Calculated properties

Compound & Case & Functional & Remark & Lowest segregation energy, referenced to a substitutional site in bulk WSi2 (negative values favour segregation) [eV] \\
\hline
Si-site Cl at the symmetric tilt grain boundary with (112) boundary plane and [1-10] tilt axis in C11b WSi2 & one solute atom per 0.82 nm² & RPBE & not checked against measurements; the solute relaxes over 1 Å off that site & -2.02 \\
B replacing Si at the coincidence heterointerface of the tetragonal polymorph of WSi2, (110) face, and the Ta-terminated (0001) face of WC-prototype TaN & one solute atom per 0.71 nm², matched at 4:9 surface cells, rotated by 0.2°, TaN strained by 3.1% and 2.3% & PBEsol & not checked against measurements; an idealized interface, with no sites tried inside the TaN & -0.89 \\
substitutional Cl on W sites at the WSi2(110)/TiN(111) interface (tetragonal WSi2, N-terminated TiN) & one solute atom per 0.71 nm², matched at 4:9 surface cells, rotated by 0.2°, TiN strained by 1.2% and 0.4% & RPBE & not checked against measurements; an idealized interface, with no sites tried inside the TiN; the solute relaxes over 1 Å off that site & -4.39 \\